When WAs2 (space group Cmc21) is calculated with HSE06 (remark: doubtful: it includes the strain energy of another functional's geometry), the formation energy is -0.08 eV/atom. When AgCu<sub>5</sub> (space group P-3m1, #164) is calculated with r2SCAN, the formation energy is 0.09 eV/atom. We ran AM05 on HfNiSi<sub>3</sub> (space group Cmmm, #65) (remark: doubtful: it includes the strain energy of another functional's geometry) and found that its formation energy is -0.64 eV/atom. When Ti<sub>5</sub>Ir<sub>3</sub> (space group Im-3m, #229) is calculated with WC, the formation energy is -0.73 eV/atom. We ran SCAN+rVV10 on SrNi<sub>4</sub>O<sub>8</sub> (space group R-3m, #166) (remark: doubtful: it includes the strain energy of another functional's geometry) and found that its formation energy is -1.51 eV/atom. We ran PET-MAD-S 1.6 (machine-learned potential) on In<sub>2</sub>GaB<sub>2</sub>N<sub>5</sub> (space group Cm, #8) and found that its formation energy is -0.29 eV/atom. We ran vdW-DF2 on La<sub>4</sub>SbSe<sub>2</sub>S (space group Fmmm, #69) (remark: doubtful: it includes the strain energy of another functional's geometry) and found that its formation energy is -1.83 eV/atom. When HfZr<sub>2</sub>Ge<sub>2</sub> (space group P3m1, #156) is calculated with BLYP (remark: doubtful: it includes the strain energy of another functional's geometry), the formation energy is -0.20 eV/atom. We ran PET-OMat-S (machine-learned potential) on V2PdCu (space group P4/mmm) and found that its formation energy is -0.05 eV/atom. We ran PET-OMAD-S (machine-learned potential) on KGaSe<sub>2</sub> (space group I-42d, #122) and found that its formation energy is -0.90 eV/atom. When HfZrCo<sub>2</sub>Au<sub>2</sub>Zn<sub>2</sub> (space group P-4m2, #115) is calculated with LDA (remark: doubtful: it includes the strain energy of another functional's geometry), the formation energy is -0.28 eV/atom. We ran r2SCAN on Cu<sub>3</sub>POSe<sub>3</sub> (space group Cm, #8) and found that its formation energy is -0.43 eV/atom. When NiCu6 (space group Fmmm) is calculated with LDA (remark: doubtful: it includes the strain energy of another functional's geometry), the formation energy is 0.05 eV/atom. When CaCoNiSi2 (space group I-4) is calculated with r2SCAN, the formation energy is -0.60 eV/atom. We ran HSE06 on Mn<sub>2</sub>AlZn (space group P4/mmm, #123) (remark: doubtful) and found that its formation energy is -0.09 eV/atom. We ran PET-OMAD-S+D3(BJ) (machine-learned potential) on In<sub>2</sub>TeSe (space group P-3m1, #164) and found that its formation energy is -0.30 eV/atom. We ran PBEsol on ScZr<sub>4</sub>TiSi<sub>4</sub> (space group P4/m, #83) and found that its formation energy is -0.91 eV/atom. When Hf<sub>2</sub>CrIr (space group P4/mmm, #123) is calculated with r2SCAN, the formation energy is -0.48 eV/atom. We ran r2SCAN on Al<sub>7</sub>PN<sub>2</sub>Sb<sub>4</sub> (space group R3m, #160) and found that its formation energy is -0.18 eV/atom. When Zn<sub>4</sub>P<sub>2</sub>BrCl (space group I-4, #82) is calculated with r2SCAN, the formation energy is -0.64 eV/atom. We ran MACE-MPA-0 (machine-learned potential) on FeGa<sub>2</sub> (space group P4/mmm, #123) (remark: not the ground state) and found that its formation energy is -0.23 eV/atom. When Cd<sub>2</sub>Al<sub>2</sub>Te<sub>4</sub>Se (space group P-3m1, #164) is calculated with MS-PBEl (remark: doubtful: it includes the strain energy of another functional's geometry), the formation energy is -0.38 eV/atom. When CuInSbS<sub>4</sub> (space group Imma, #74) is calculated with r2SCAN, the formation energy is -0.47 eV/atom. When Sr<sub>3</sub>Mg<sub>2</sub>Sb<sub>4</sub> (space group C2/m, #12) is calculated with PBEsol, the formation energy is -0.83 eV/atom. When SnRhF<sub>6</sub> (space group R-3, #148) is calculated with BEEF-vdW (remark: doubtful: it includes the strain energy of another functional's geometry), the formation energy is -2.00 eV/atom. When AmBi (space group R-3m, #166) is calculated with vdW-DF2, the formation energy is -0.61 eV/atom. We ran optB86b-vdW on Mo3PtB4 (space group Pmmm) (remark: doubtful: it includes the strain energy of another functional's geometry) and found that its formation energy is -0.36 eV/atom. When AgMnSnSe<sub>4</sub> (space group Imma, #74) is calculated with PBEsol, the formation energy is -0.33 eV/atom. When scheelite-type calcium molybdate (space group I4<sub>1</sub>/a, #88) is calculated with r2SCAN, the formation energy is -2.79 eV/atom. As measured, it has a formation enthalpy of -1546 kJ/mol (tetragonal, 298 K). When Sn<sub>3</sub>HgSTe<sub>3</sub> (space group R3m, #160) is calculated with PBEsol, the formation energy is -0.26 eV/atom. When Hg<sub>2</sub>AgSb (space group Amm2, #38) is calculated with LDA (remark: doubtful: it includes the strain energy of another functional's geometry), the formation energy is 0.24 eV/atom. When Zr<sub>4</sub>Pd<sub>7</sub>Ge<sub>6</sub> (space group Im-3m, #229) is calculated with PBEsol, the formation energy is -0.75 eV/atom.